Calculated properties

Q: What does HSE06, on the structure from r²SCAN+rVV10 give for alpha-AgSbS2 (C2/c)?
A: The ion-clamped dielectric constant from the HSE06 hybrid functional is 8.38.